Calculated properties

B19 TiPd; EAM (force field) (remark: without LO-TO splitting); highest-frequency Γ mode without LO–TO splitting 259 cm^-1